DFT results

Formula	System	Functional	Remark	Solute segregation energy at the fracture surface, lowest-energy site of both surfaces, relative to a substitutional site in bulk Ru (negative means attraction to the surface) [eV]
Pd at the Σ7 symmetric tilt grain boundary with [0001] tilt axis and (21-30) boundary plane in hcp Ru	one impurity atom per 0.61 nm²	r2SCAN	not checked against measurements; the host has moments that may be an artifact	-1.48